First-principles data

## Hg2STe [P-4m2], under biaxial strain of +0.5% in the (001) plane
MACE-MPA-0 (machine-learned potential) results
energy relative to the unstrained cell: 0.185 meV/atom
mean in-plane stress, positive in tension: 0.186 GPa

## tetragonal Nb5Ge3, under biaxial strain of -4.5% in the (110) plane
CHGNet 0.3.0 (machine-learned potential) results
energy relative to the unstrained cell: 35.56 meV/atom
mean in-plane stress, positive in tension: -8.270 GPa

## Ba2TiSnO6 [P4/mmm], under biaxial strain of -1.5% in the (001) plane
CHGNet 0.3.0 (machine-learned potential) results
energy relative to the unstrained cell: 5.440 meV/atom
mean in-plane stress, positive in tension: -4.250 GPa

## B3AlP2Sb2 [Amm2], +3.6% shear strain between [100] and [010]
PET-OMAD-S (machine-learned potential) results
energy relative to the unstrained cell: 2.744 meV/atom
shear stress: 1.447 GPa

## scandium aluminate (ScAlO3) [C2/m], under biaxial strain of +1.5% in the (001) plane
rigid-ion Morse (force field) results
energy relative to the unstrained cell: 5.118 meV/atom
mean in-plane stress, positive in tension: 5.087 GPa

## Mg2Zn3O5 [R3m], -3% biaxial strain in the (10-10) plane, other dimensions held
MACE-MPA-0 (machine-learned potential) results
energy relative to the unstrained cell: 21.01 meV/atom
mean in-plane stress, positive in tension: -9.634 GPa

## BaCdBiF [P4/nmm], -1% axial strain in the [001] direction
r2SCAN results
energy relative to the unstrained cell: 0.246 meV/atom
uniaxial stress, positive in tension: -0.288 GPa

## rock-salt barium sulfide [Fm-3m], +1% axial strain in the [110] direction
PET-OMAD-S (machine-learned potential) results
energy relative to the unstrained cell: 0.491 meV/atom
uniaxial stress, positive in tension: 0.500 GPa

## CaZn2 [P6/mmm], -1% biaxial strain in the (0001) plane
MACE-MPA-0 (machine-learned potential) results
energy relative to the unstrained cell: 1.191 meV/atom
mean in-plane stress, positive in tension: -0.866 GPa

## GaAlP2 [R3m], -4.5% biaxial strain parallel to (0001), zero out-of-plane strain
PBE results
energy relative to the unstrained cell: 53.24 meV/atom
mean in-plane stress, positive in tension: -9.848 GPa

## MnFeCo2Ni4 [Pmm2], +1.5% shear strain between [010] and [001]
MEAM (force field) results
energy relative to the unstrained cell: 0.720 meV/atom
shear stress: 1.365 GPa

## corundum-type indium oxide, under biaxial strain of -1.5% in the (0001) plane
CHGNet 0.3.0 (machine-learned potential) results
energy relative to the unstrained cell: 3.886 meV/atom
mean in-plane stress, positive in tension: -3.256 GPa

## CuGaW2O8 [C2/c], +2% biaxial strain parallel to (100), zero out-of-plane strain
PET-MAD-S 1.6 (machine-learned potential) results
energy relative to the unstrained cell: 8.878 meV/atom
mean in-plane stress, positive in tension: 6.351 GPa

## HfMoO5 [C2/m], -0.8% axial strain in the [100] direction
PBE results
energy relative to the unstrained cell: 0.520 meV/atom
uniaxial stress, positive in tension: -1.319 GPa

## NaVO2 [R-3m], under biaxial strain of -1.5% in the (001) plane
SevenNet-l3i5+D3(BJ) (machine-learned potential) results
remark: not the ground state
energy relative to the unstrained cell: 3.981 meV/atom
mean in-plane stress, positive in tension: -4.180 GPa

## PtCoO2 [R-3m], +0.75% biaxial strain in the (11-20) plane
PET-OMAD-S (machine-learned potential) results
energy relative to the unstrained cell: 1.852 meV/atom
mean in-plane stress, positive in tension: 3.924 GPa

## Pb2TiSnO6 [I4mm], under biaxial strain of -1.5% in the (001) plane
PBEsol results
energy relative to the unstrained cell: 4.422 meV/atom
mean in-plane stress, positive in tension: -3.399 GPa

## SnSi3Ge4 [P-43m], +2% biaxial strain parallel to (001), zero out-of-plane strain
GFN1-xTB (tight binding) results
energy relative to the unstrained cell: 9.495 meV/atom
mean in-plane stress, positive in tension: 2.998 GPa

## Li3N [P6/mmm], +1% uniaxial strain along [0001], other dimensions held
r2SCAN results
energy relative to the unstrained cell: 0.420 meV/atom
uniaxial stress, positive in tension: 1.458 GPa

## Sr2HfSnO6 [I4/m], under biaxial strain of -1% in the (001) plane
SevenNet-0 (machine-learned potential) results
energy relative to the unstrained cell: 2.227 meV/atom
mean in-plane stress, positive in tension: -2.607 GPa

## β-gallium oxide, +4.5% axial strain in the [100] direction
PET-OMat-S (machine-learned potential) results
energy relative to the unstrained cell: 9.309 meV/atom
uniaxial stress, positive in tension: 5.998 GPa

## TiSiC2 [P63mc], -4.5% strain along the [1-100] axis, no transverse cell relaxation
SevenNet-l3i5 (machine-learned potential) results
energy relative to the unstrained cell: 19.99 meV/atom
uniaxial stress, positive in tension: -12.05 GPa

## strontium magnesium tungstate (Sr2MgWO6) [I4/m], -1% axial strain in the [001] direction
SevenNet-l3i5 (machine-learned potential) results
energy relative to the unstrained cell: 0.626 meV/atom
uniaxial stress, positive in tension: -1.581 GPa

## KYS2 [R-3m], +1.5% strain along the [11-20] axis, no transverse cell relaxation
PET-OMat-S (machine-learned potential) results
energy relative to the unstrained cell: 1.633 meV/atom
uniaxial stress, positive in tension: 1.309 GPa

## Pb2HfTiO6 [Pmm2], under biaxial strain of +0.8% in the (001) plane
PBE results
energy relative to the unstrained cell: 0.953 meV/atom
mean in-plane stress, positive in tension: 1.442 GPa

## 19H-silicon carbide, under biaxial strain of +2% in the (10-10) plane
PET-OMat-S+D3(BJ) (machine-learned potential) results
energy relative to the unstrained cell: 13.59 meV/atom
mean in-plane stress, positive in tension: 10.27 GPa

## InBP2 [R3m], +2.4% biaxial strain parallel to (0001), zero out-of-plane strain
PET-OMAD-S (machine-learned potential) results
energy relative to the unstrained cell: 10.68 meV/atom
mean in-plane stress, positive in tension: 3.796 GPa

## HfZr4CN4 [Imm2], [100], [001] shear strain component = +0.75%
PET-OMAD-S (machine-learned potential) results
energy relative to the unstrained cell: 0.424 meV/atom
shear stress: 1.534 GPa

## wurtzite zinc sulfide, +2% biaxial strain parallel to (10-10), zero out-of-plane strain
revPBE+D3 results
energy relative to the unstrained cell: 8.981 meV/atom
mean in-plane stress, positive in tension: 3.339 GPa

## Ba2ZrTiO6 [P4/mmm], +1% strain along the [001] axis, no transverse cell relaxation
PBEsol results
energy relative to the unstrained cell: 1.169 meV/atom
uniaxial stress, positive in tension: 3.038 GPa

## WMo3Se8 [Pmm2], +0.75% axial strain in the [100] direction
GFN1-xTB (tight binding) results
remark: doubtful: it relaxed to a cell whose proportions differ from the given one's by over 8%
energy relative to the unstrained cell: 0.438 meV/atom
uniaxial stress, positive in tension: 0.951 GPa

## ZrTiSi4 [F222], -1.2% axial strain in the [100] direction
PET-OMat-S (machine-learned potential) results
energy relative to the unstrained cell: 1.903 meV/atom
uniaxial stress, positive in tension: -3.297 GPa